Co₂InB₂ in Cmmm, orthorhombic by DFT-PBEsol => formation energy from the elements -0.15 eV atom⁻¹